| Formula | Space group | Functional | Permittivity at 633 nm (ε1) | Permittivity at 633 nm (ε2) |
|---|---|---|---|---|
| Ti2PtP2 | P63/mmc | r2SCAN meta-GGA | 0.30 | 19 |